{"compound": "Zr-substituted perovskite CaTiO3 (1 Zr on Ti sites per 8 formula units)", "system": "zero applied stress", "method": "GGA-PBEsol", "remark": "not checked against measurements", "formation energy relative to 0.875 perovskite CaTiO3 + 0.125 perovskite CaZrO3 [meV per formula unit]": 38.8}